Task: estimate the TM result for V2SSe2Te in No. 156 (remark: doubtful: it includes the strain energy of another functional's geometry).
Answer: formation energy -0.7 eV/atom